DFT results

1. low-density amorphous InGaZnO4 (5.24 g/cm³), O atom (neighbours Ga at 1.84 Å (which has 4 O), Ga at 1.96 Å (5 O), In at 2.11 Å (5 O); 2.43 Å from the defect) at an O vacancy (charge +2; the missing O was bonded to 1 In, 1 Ga and 1 Zn; nearest metals In at 2.5 Å, Zn at 2.7 Å, Ga at 2.8 Å, Zn at 3.0 Å and In at 3.1 Å), 1 eV smearing, energy calibration from the experimental ZnO peak position: LAK with a full core hole on r²SCAN geometries (remark: such values missed their lab check; a learned potential made the glass) O K-edge onset energy (σ = 0.25 Mb) 532.06 eV, O K-edge absorption centroid position in the 528–548 eV window 538.59 eV, photon energy of the 1st of 4 absorption maxima at the oxygen K edge 534.9 eV, absorption peak position E_peak at the O K edge (peak 2 of 4) 538.7 eV, O K-edge XANES peak position (peak 3 of 4) 542.3 eV, photon energy of the 4th of 4 absorption maxima at the oxygen K edge 545.4 eV
2. (101) surface of α-cristobalite SiO2 with a single-silanol density of 4.9 nm⁻², etch step (*NH)(*O)2SiF + H2O(g) → (*NH)(*O)SiF(OH) + *OH (H2O breaking the Si-O back bond; NH in place of one of the site's O neighbours), cell area 1.63 nm²: HSE06-D3(BJ)//r²SCAN+rVV10 with a ωB97M-V cluster correction (remark: r2SCAN+rVV10 missed its lab check on barriers; a higher saddle may lie on the way) energy barrier from the adsorbed reactants to the transition state 1.88 eV, relative TS energy (separated reactants = 0) 1.23 eV, Ea,rev 1.22 eV
3. non-crystalline HfO2 with 6.7 surface OH groups per square nanometer, reaction O-H* + Hf(NEtMe)4 → O-Hf(NEtMe)3* + HNEtMe (Hf(NEtMe)4 = tetrakis(ethylmethylamido)hafnium) at a full inhibitor layer of butanethiol (bound by BuSH + OH* → C4H9S* + H2O; 3.3 per nm²), in-plane cell area 1.19 nm², pressure of the gas 10 Pa: transition-state theory on HSE06-D3(BJ)//r²SCAN+rVV10 (remark: not checked against measurements; from a constrained structure, not a true saddle; one patch of a glass that a learned potential made; with estimated vibrations) log k (base 10, k in s⁻¹) for the surface reaction from the adsorbed state at 250 °C -4.5